Computed values

Q: What does rev-vdW-DF2 on r2SCAN+rVV10 geometries give for the reaction Y-O + HF → Y-F + H-O of one molecule with one Y-O bond in amorphous phase of Y<sub>2</sub>Si<sub>2</sub>O<sub>7</sub> (site: one bond selected for low TS energy, length: 2.41 Å, attacked Y neighbours: 8 O, leaving O neighbours: 1 Si + 3 Y, angles to the bond at O: 96°, 101°, 151°) (remark: the same calculation in r2SCAN+rVV10 missed its lab check on reaction energies; a learned potential made the glass; other bonds change too; the search is unsure in glasses with a metal; the molecule falls apart with no barrier; the attacked bond doesn't fully break)?
A: The energy of the product minus that of the free molecule plus the empty glass is -1.45 eV.

Task: estimate the r2SCAN+rVV10//rev-vdW-DF2 result for CCHNHC* → CCHNC* + H* on Ni(111) (remark: not checked against measurements).
Answer: reaction energy with each species adsorbed separately 0.06 eV

Q: What does RPBE//rev-vdW-DF2 give for splitting of chemisorbed AlH<sub>3</sub>I into adsorbed AlH<sub>2</sub>I and a hydrogen adatom on Al-terminated Al<sub>3</sub>Ta(110) (remark: this method puts whole depositions too far uphill)?
A: The reaction energy with each species adsorbed separately is 0.09 eV.

Q: What does r2SCAN+rVV10 give for the ligand transfer F* + AlCl(CH3)2 → Cl* + AlF(CH3)2, which hands Cl to a top Al atom (originally bonded to 3 O and 3 F) on fluorinated α-Al<sub>2</sub>O<sub>3</sub>(0001) with 15.3 F/nm² (1.37 nm² surface cell) (remark: not checked against measurements; a surface atom is also pulled from its site; the product has a lower form)?
A: The overall reaction energy, separated reactants to separated products is 2.65 eV and the E<sub>des</sub>(product) is 1.93 eV.

Q: What does optB88-vdW//rev-vdW-DF2 give for the decomposition of SiHBr* into SiH* and Br* over the Mo/Si-terminated (110) facet of MoSi<sub>2</sub> in its tetragonal phase (remark: not checked against measurements)?
A: The reaction energy with each species adsorbed separately is -0.48 eV.

Q: What does optB88-vdW//rev-vdW-DF2 give for the reaction CHCHCHCHCCC* → CCHCHCHCCC* + H* on Mo(110) (remark: not checked against measurements)?
A: The reaction energy with each species adsorbed separately is -0.43 eV.

Task: estimate the optB88-vdW//rev-vdW-DF2 result for SiH<sub>2</sub>N(CH<sub>3</sub>)<sub>2</sub>* → SiHN(CH<sub>3</sub>)<sub>2</sub>* + H* on W(110) (remark: not checked against measurements).
Answer: reaction energy with each species adsorbed separately -0.26 eV

Q: What does r2SCAN+rVV10 give for the reaction Ta(NMe2)5 → Ta(NMe2)4* + NMe2* (Ta(NMe2)5 = pentakis(dimethylamido)tantalum) at a full inhibitor layer of (dimethylamino)trimethylsilane (bound by SiMe3(NMe2) → SiC5H14N* + ½ H2; 1.9 per nm²), less one molecule per cell, on bare Ru(0001) (1.57 nm² cell) (remark: not checked against measurements)?
A: The reaction energy from the separated reactants to the adsorbed products is -1.25 eV.

Q: What does optB88-vdW//rev-vdW-DF2 give for the reaction cyclo[CCCHCHCH]* → CHCHCCCH* on Co/Si-terminated CoSi(100) precovered with 16.2 Si per nm² (surface cell area 1.17 nm²) (remark: not checked against measurements; the surface itself rearranges; the layer rearranges into a lower form than its reference; an adsorbed state may be short-lived; the layer is metastable)?
A: The reaction energy with each species adsorbed separately is 1.06 eV.

Q: What does rev-vdW-DF2//r2SCAN+rVV10 give for the reaction [C4H9O3P]H* + HfCl4 → [C4H9O3P]HfCl3* + HCl at a full inhibitor layer of butylphosphonic acid (bound by BuPO3H2 + OH* → PC4H10O3* + H2O; 3.4 per nm²) on amorphous SiO<sub>2</sub> with 4.1 OH per 100 Å² of surface (1.45 nm² supercell) (remark: not checked against measurements; a chelated product may be lower; one patch of a glass that a learned potential made; the slab has a lower form)?
A: The reaction energy from the separated reactants to the adsorbed products is -0.91 eV.

Task: estimate the RPBE//rev-vdW-DF2 result for the decomposition of adsorbed cyclic CH(SiH<sub>3</sub>)CHCHCHCH to adsorbed cyclopentadienyl and adsorbed SiH<sub>3</sub> on the silicon-terminated (011) surface of RhSi in the MnP structure (axes ordered b < a < c) (remark: not checked against measurements; a pose with a barely broken bond is lower).
Answer: reaction energy with each species adsorbed separately -0.63 eV

Q: What does rev-vdW-DF2//r2SCAN+rVV10 give for the reaction CH3* + H* → CH4(g) (recombinative desorption) at facing atoms of two dimer rows (Ge-CH3 and Ge-H) on hydrogen-passivated (2×1) reconstruction of the silicon (001) surface, outside the reaction site (2.36 nm² surface cell) (remark: not checked against measurements; a state with two lone dangling bonds may have a lower, spin-polarized form)?
A: The reaction energy including product desorption is 1.29 eV, the reaction energy, final state = products on the surface before desorption is 1.14 eV and the energy required to desorb the gaseous product is 0.15 eV.

Q: What does ωB97M-V//r2SCAN+rVV10 give for the reaction N-H* + MoO2(acac)2 → N-MoO(OH)(acac)2* (MoO2(acac)2 = bis(acetylacetonato)dioxomolybdenum) on AlN(0001) with 3/4 ML NH<sub>2</sub> and 1/4 ML NH<sub>3</sub> on the top-layer Al atoms (1.00 nm² supercell) (remark: not checked against measurements; other bonds change too; the polar slab has an unscreened field)?
A: The annealed-surface reaction energy, separated reactants to adsorbed products is -0.72 eV.

Q: What does optB88-vdW//rev-vdW-DF2 give for ring-opening of surface-bound cyclo[C(CCH<sub>2</sub>)CCCHCH] into CH<sub>2</sub>CC(C)CHCHC* on the nickel/silicon-terminated (111) facet of NiSi (remark: not checked against measurements)?
A: The reaction energy with each species adsorbed separately is 1.12 eV.

Task: estimate the optB88-vdW//rev-vdW-DF2 result for the reaction Al(N(CH3)2)2* + ScBr3* → Al(N(CH3)2)2Br* + ScBr2* on Al/Sc-terminated Al3Sc(111) (remark: this method puts whole depositions too far uphill).
Answer: reaction energy with each species adsorbed separately 0.69 eV

Task: estimate the optB88-vdW//r2SCAN+rVV10 result for the reaction C3H7Cl2Si* + H2 → C3H8Cl2Si + H* at a full inhibitor layer of trichloro(propyl)silane (bound by Si(nPr)Cl3 + H* → SiC3H7Cl2* + HCl; 2.6 per nm²) on amorphous Si<sub>3</sub>N<sub>4</sub> surface with 4.3 NH<sub>2</sub> nm⁻² and 4.3 NH nm⁻² (1.16 nm² supercell) (remark: r2SCAN+rVV10 missed its lab check on layers' densities and losses; its edge-sharing tetrahedra may be unusually reactive; one patch of a glass that a learned potential made; the slab has a lower form).
Answer: reaction energy from the separated reactants to the adsorbed products 0.56 eV, overall reaction energy, separated reactants to separated products 1.37 eV and energy of desorption of the volatile product 0.82 eV